HSE06 on r²SCAN geometries gives an O atom (bonded to 2 In and 2 Zn; 2.83 Å from the defect) at an O vacancy (charge +2; the missing O was bonded to 4 Zn; nearest metals Zn at 2.2 Å, Zn at 2.3 Å, Zn at 2.5 Å, Zn at 2.6 Å and Zn at 2.7 Å) in a-InGaZnO (In:Ga:Zn = 1:3:6) (remark: such values missed their lab check; a learned potential made the glass) a ¹⁷O quadrupole coupling constant (C_Q) of 2.70 MHz.